formula, symmetry, case, theory, remark, result
monoclinic HfO2, P21/c, S on O's site next to Ti on Hf's site, HSE06 hybrid DFT, -, metastable transition level ε(+/0) measured from the VBM 1.41 eV; metastable transition level ε(+/0) measured down from the CBM 4.28 eV
monoclinic O₂Zr, #14, Hf dopant on a Zr site next to a C dopant on an O site, r2SCAN meta-GGA, C_O–Hf_Zr(+6) may not be converged, metastable transition level ε(6+/5+) measured from the VBM 2.25 eV
α-Al₂O₃, -, Mg dopant on an Al site next to a Ge dopant on an Al site, r2SCAN meta-GGA, -, metastable transition level ε(0/-) measured from the VBM 5.64 eV; metastable transition level ε(-/2-) measured from the VBM 4.96 eV